formula, system, method, remark, result
elementary step Ir(MeNC(Me)NMe)(CO)₂* → Ir(CH₃NC(CH₃)NCH₂)(CO)₂* + H* on a CN-precovered (6.2 nm⁻²) Ir(111) slab, "1.61 nm² cell, Me-amd: N,N'-dimethylacetamidinate", harmonic transition-state theory on RPBE//rev-vdW-DF2, "the layer rearranges into a higher form than its reference, and a lower one may exist; the search may have missed a lower arrangement of the layer", "log10 of the forward rate constant in s⁻¹ (200 °C) -17.8; log10 of the forward rate constant in s⁻¹ (300 °C) -12.8; log10 of the forward rate constant in s⁻¹ (400 °C) -9.2; log10 of the reaction probability per collision from the gas (300 °C, if the layer doesn't block it) -7.5"
reaction Co(tmeda)Cl2* → Co(tmeda)Cl* + Cl* on Si-terminated CoSi2(111) precovered with 6.1 Co per nm², "1.49 nm² cell, tmeda: tetramethylethylenediamine", harmonic transition-state theory on r²SCAN+rVV10//rev-vdW-DF2, "the same calculation in rev-vdW-DF2 missed its lab check on clean surfaces' barriers; an adsorbed state may be short-lived; the saddle has no imaginary mode on a rigid slab; may be too fast, as any rise to the separated fragments isn't counted", log10 of the forward rate constant in s⁻¹ (200 °C) 12.5; log10 of the forward rate constant in s⁻¹ (300 °C) 12.5; log10 of the forward rate constant in s⁻¹ (400 °C) 12.5
dissociation of adsorbed CH₃NCHC(CH₂)O into adsorbed CH₃NCH and CH₂CO on Ni/Si-terminated NiSi(010) (lattice parameters b < a < c), -, harmonic transition-state theory on RPBE//rev-vdW-DF2, -, "log10 of the forward rate constant in s⁻¹ (200 °C) 1.4; log10 of the forward rate constant in s⁻¹ (300 °C) 3.5; log10 of the forward rate constant in s⁻¹ (400 °C) 5.0; log10 of the backward rate constant in s⁻¹ (300 °C, per site at unit coverages) 1.7"
reaction SiH2I2* → SiHI2* + H* on Si-terminated MnP-type RhSi(011) (axes b < a < c) precovered with 4.4 PF3 per nm², 1.58 nm² of surface per periodic cell, harmonic transition-state theory on RPBE//rev-vdW-DF2, "the reactant is unbound in this method, so this means little", log10 of the forward rate constant in s⁻¹ (200 °C) -10.6; log10 of the forward rate constant in s⁻¹ (300 °C) -6.7; log10 of the forward rate constant in s⁻¹ (400 °C) -3.9